1. copper(III) oxide (Cu₂O₃) in Fdd2, #43: DFT-PBEsol E_form -0.45 eV per atom
2. Al4P2AsSb in R3m, at 8 GPa: r2SCAN+D3(BJ) (remark: doubtful: the gap is so narrow that the bands may be crossed or inverted) theoretical bandgap 0.06 eV
3. TaRhCoZn in I4̄m2, #119, at 20 GPa: r2SCAN-L theoretical bandgap 0.00 eV
4. magnesium sesquicarbide (Mg₂C₃) in C2/m, #12, -1.5% biaxial strain in the (100) plane: DFT-HSE06 mean atomic volume 10.7 Å^3/atom
5. RuGa₂ in Fddd, #70, on the lattice of RuAl2: DFT-HSE06 theoretical smallest direct gap 1.393 eV
6. TaAlW₂ in Fm3̄m, #225: DFT-PBEsol E_form 0.14 eV per atom
7. MgTiIrGa in F4̄3m, #216: BLYP theoretical bandgap 1.00 eV
8. Zr₂ZnN in P6₃/mmc, #194: HSE12s theoretical bandgap 0.00 eV